Computed values

| compound | symmetry | theory | result |
|---|---|---|---|
| orthorhombic VCrGe | Pnma, #62 | r2SCAN+SOC | magnetic anisotropy constant 0.10 MJ/m³; magnetic anisotropy energy 0.014 meV per magnetic atom; magnetic anisotropy field 0.92 T; magnetic hardness parameter 1.28; bound on the energy product 16 kJ/m³ |
| orthorhombic Cr5CoRh6 | Immm, #71 | r2SCAN | energy above hull 20 meV/atom |